[r²SCAN on r²SCAN+rVV10 geometries] slab model of the orthorhombic Pca21 HfO2 (010) surface (free-standing, 2 cation layers), bare slab, in-plane cell relaxed, areas taken before relaxation, polar axis [001] (remark: not checked against measurements; the film left that phase as it relaxed, and what it became depends on the search): slab energy in excess of the bulk crystal divided by the total area of both surfaces = 0.842 J/m^2, ΔE vs. bulk monoclinic (P21/c) = 753.2 meV per cation